Calculated properties

| Crystal | Space group | Functional | Average Bader volume of Sc [Å³] | Average Bader volume of Mn [Å³] | Average Bader volume of Rh [Å³] |
|---|---|---|---|---|---|
| Sc4MnRh5 | P4/mmm | DFT (r2SCAN) | 10.0 | 11.5 | 21.8 |